When VMoS4F [P-1] is calculated with r²SCAN+rVV10, the theoretical density is 3.82 g/cm3, the decomposition energy ΔEd (compound minus competing phases) is 82 meV atom⁻¹ and the E_coh is 4.73 eV per atom. When CoGaSn2Sb3 [R-3m] is calculated with r²SCAN+rVV10, the theoretical density is 6.37 g/cm3, the decomposition energy ΔEd (compound minus competing phases) is 196 meV atom⁻¹, the E_coh is 3.26 eV per atom and the total density of states (TDOS) at EF is 0.17 per eV per atom. We ran r²SCAN+rVV10 on MoPt3P5 [P21/c] and found that its theoretical density is 10.08 g/cm3, its decomposition energy ΔEd (compound minus competing phases) is 119 meV atom⁻¹, its E_coh is 5.29 eV per atom and its total density of states (TDOS) at EF is 0.18 per eV per atom. When BeCrN2 [R3m] is calculated with DFT-r2SCAN, the theoretical density is 4.88 g/cm3, the decomposition energy ΔEd (compound minus competing phases) is 168 meV atom⁻¹ and the E_coh is 4.99 eV per atom. When zinc thioaluminate (ZnAl2S4) [R32] is calculated with DFT-r2SCAN, the theoretical density is 2.16 g/cm3, the decomposition energy ΔEd (compound minus competing phases) is 204 meV atom⁻¹ and the E_coh is 3.92 eV per atom. When ZnAl2S4 (wurtzite, P63mc) is measured, the density is 2.65 g/cm³. When CaMnHf2Se6 [P-31m] is calculated with DFT-r2SCAN, the theoretical density is 5.88 g/cm3, the decomposition energy ΔEd (compound minus competing phases) is 45 meV atom⁻¹ and the E_coh is 4.86 eV per atom. We ran DFT-r2SCAN on La3ZrN4 [P-1] and found that its theoretical density is 7.09 g/cm3, its decomposition energy ΔEd (compound minus competing phases) is 20 meV atom⁻¹, its E_coh is 6.20 eV per atom and its total density of states (TDOS) at EF is 0.19 per eV per atom. When Ga3P4 [P-1] is calculated with r²SCAN+rVV10, the theoretical density is 4.00 g/cm3, the decomposition energy ΔEd (compound minus competing phases) is 47 meV atom⁻¹, the E_coh is 3.72 eV per atom and the total density of states (TDOS) at EF is 0.07 per eV per atom. We ran r²SCAN+rVV10 on SnGeSiS6 [P-1] and found that its theoretical density is 3.18 g/cm3, its decomposition energy ΔEd (compound minus competing phases) is 67 meV atom⁻¹ and its E_coh is 3.91 eV per atom. When Y3MgSn2 [P21/m] is calculated with DFT-r2SCAN, the theoretical density is 5.34 g/cm3, the decomposition energy ΔEd (compound minus competing phases) is 73 meV atom⁻¹, the E_coh is 4.11 eV per atom and the total density of states (TDOS) at EF is 0.57 per eV per atom. When KGaSe2 [I-4m2] is calculated with r²SCAN+rVV10, the theoretical density is 4.30 g/cm3, the decomposition energy ΔEd (compound minus competing phases) is 64 meV atom⁻¹ and the E_coh is 3.41 eV per atom. When Zn5CN2 [P2221] is calculated with r²SCAN+rVV10, the theoretical density is 5.64 g/cm3, the decomposition energy ΔEd (compound minus competing phases) is 36 meV atom⁻¹, the E_coh is 3.26 eV per atom and the total density of states (TDOS) at EF is 0.10 per eV per atom. We ran r²SCAN+rVV10 on Th3SbAs3 [P-4] and found that its theoretical density is 9.43 g/cm3, its decomposition energy ΔEd (compound minus competing phases) is 29 meV atom⁻¹ and its E_coh is 5.83 eV per atom. We ran DFT-r2SCAN on wurtzite-kesterite Ag2ZnSiS4 and found that its theoretical density is 4.36 g/cm3, its decomposition energy ΔEd (compound minus competing phases) is -16 meV atom⁻¹ and its E_coh is 3.56 eV per atom. In experiments on it, the density is 4.366 g/cm³ (monoclinic, calculated from X-ray cell). We ran DFT-r2SCAN on SrCoF6 [R-3] and found that its theoretical density is 4.56 g/cm3 and its E_coh is 4.26 eV per atom. When Bi2Sn2Te5 [P-3m1] is calculated with r²SCAN+rVV10, the theoretical density is 7.00 g/cm3, the decomposition energy ΔEd (compound minus competing phases) is 25 meV atom⁻¹, the E_coh is 2.95 eV per atom and the total density of states (TDOS) at EF is 0.04 per eV per atom. We ran r²SCAN+rVV10 on BiCo2MoO4NF2 [I4mm] and found that its theoretical density is 6.52 g/cm3 and its E_coh is 4.74 eV per atom. When AlRhZrO5 [P63mc] is calculated with DFT-r2SCAN, the theoretical density is 5.90 g/cm3, the decomposition energy ΔEd (compound minus competing phases) is 187 meV atom⁻¹ and the E_coh is 6.16 eV per atom. When Li2Mg9Ni4HfO16 [I4/mmm] is calculated with DFT-r2SCAN, the theoretical density is 5.02 g/cm3, the decomposition energy ΔEd (compound minus competing phases) is 29 meV atom⁻¹ and the E_coh is 5.29 eV per atom. We ran r²SCAN+rVV10 on Al2Sn3N4 [P3m1] and found that its theoretical density is 5.92 g/cm3, its decomposition energy ΔEd (compound minus competing phases) is 103 meV atom⁻¹, its E_coh is 4.77 eV per atom and its total density of states (TDOS) at EF is 0.10 per eV per atom. When SrCoO2 [Fdd2] is calculated with r²SCAN+U, the theoretical density is 5.30 g/cm3. When Cu12Mo3O16(SO4)5 [Pm] is calculated with r²SCAN+U, the theoretical density is 4.40 g/cm3 and the decomposition energy ΔEd (compound minus competing phases) is 10 meV atom⁻¹. When Sc2ZrCo [Cmcm] is calculated with DFT-r2SCAN, the theoretical density is 4.95 g/cm3, the decomposition energy ΔEd (compound minus competing phases) is 52 meV atom⁻¹, the E_coh is 4.74 eV per atom and the total density of states (TDOS) at EF is 0.81 per eV per atom. When YAl3Se6 [P1] is calculated with r²SCAN+rVV10, the theoretical density is 4.11 g/cm3, the decomposition energy ΔEd (compound minus competing phases) is 18 meV atom⁻¹ and the E_coh is 4.46 eV per atom.